Computed values

When TaWGeSi$_{3}$ (space group P4mm) is calculated with PET-OMAD-S (machine-learned potential) (remark: without LO-TO splitting), the highest optical phonon frequency at Γ is 367 1/cm.

We ran DFT-r2SCAN on CdGa$_{2}$Se$_{2}$Te$_{2}$ (space group C2) (remark: without LO-TO splitting) and found that its highest optical phonon frequency at Γ is 236 1/cm.

When Li4AgNI2 (space group Immm) is calculated with DFT-r2SCAN (remark: without LO-TO splitting), the highest optical phonon frequency at Γ is 602 1/cm.

When NaSr$_{2}$LaTe$_{4}$ (space group P2/m) is calculated with DFT-r2SCAN (remark: without LO-TO splitting), the highest optical phonon frequency at Γ is 157 1/cm.